{"compound": "rhombohedral Al2BaO6Zr", "space_group": "R32", "method": "SevenNet-0 (machine-learned potential)", "energy of formation [eV/atom]": -2.88}
{"compound": "BaCaTi2O6", "space_group": "Fm-3m", "method": "HSE06 hybrid DFT", "calculated band gap [eV]": 3.21}